Computed values

We ran LDA on Mg2In4AlZnSn4 in I222 ((010) biaxial strain, ε∥ = -1.5%, ε⊥ = 0) and found that its calculated band-gap energy is 0.00 eV.
We ran r²SCAN on LaYO3 (lanthanum yttriate) in Imma (-1% equibiaxial strain in (100)) and found that its calculated band-gap energy is 4.46 eV.
When CaAgBi2 in P4/nmm is calculated with LDA, the wavenumber of the lowest-lying optical phonon at the Brillouin zone centre (negative if imaginary) is 29.28 1/cm.
When Cd6Cu in R-3 (at the lattice parameters of Ag6Cu) is calculated with PET-MAD-S 1.6 (machine-learned potential), the single-crystal elastic constant C44 is 17.20 GPa, the Voigt-Reuss-Hill Poisson ratio ν_VRH is 0.434, the longitudinal sound velocity vl (polycrystalline) is 3.936 km/s, the isotropic aggregate VS is 1.339 km/s and the θD^el is 177.7 K.
We ran SevenNet-l3i5 (machine-learned potential) on CsRbK2Ca4P4 in I4mm and found that its E_form is -0.79 eV atom⁻¹.
When NbTa3Co7Cu in P3m1 (applied [1-100]–[0001] shear of +4.5%) is calculated with r²SCAN, the magnetic moment is 0.81 μB/atom.
We ran PBEsol on NaScPb2O6 in R3 and found that its G_VRH is 49.78 GPa, its Hill Young's modulus EH is 129.9 GPa, its single-crystal elastic constant C11 is 191.2 GPa, its single-crystal elastic constant C12 is 94.74 GPa and its single-crystal elastic constant C13 is 70.51 GPa.
When Ag8Fe in I4/mmm is calculated with r²SCAN (remark: not the ground state), the cell volume per atom is 16.9 Å³/atom.
We ran PET-OMat-S (machine-learned potential) on Pd2BiSbAs2 in P21 and found that its wavenumber of the lowest-lying optical phonon at the Brillouin zone centre (negative if imaginary) is 51.06 1/cm.
When In2Se (diindium selenide) in P-3m1 is calculated with HSE06 (remark: doubtful: it includes the strain energy of another functional's geometry), the E_form is -0.32 eV atom⁻¹.
We ran WC on MoCo7 in P-6m2 and found that its calculated band-gap energy is 0.00 eV.
We ran PBE on Mg2Ni3B in P4_332 and found that its lattice constant a is 6.539 Å.
When ZrMnPt2 in Pmmm (+0.5% equibiaxial strain in (001)) is calculated with PBEsol (remark: not the ground state), the cell volume per atom is 15.5 Å³/atom.
We ran PET-OMat-S (machine-learned potential) on NbPt8 in I4/mmm and found that its wavenumber of the lowest-lying optical phonon at the Brillouin zone centre (negative if imaginary) is 89.93 1/cm.
When Cu2HgGeS2Te2 in Fmm2 is calculated with r²SCAN, the N(E) within ~0.2 eV of EF is 0.080 states/eV per atom.
When NpAl3 in Pm-3m is calculated with LDA (VWN) (remark: not the ground state), the magnetic moment is 0.96 μB/atom.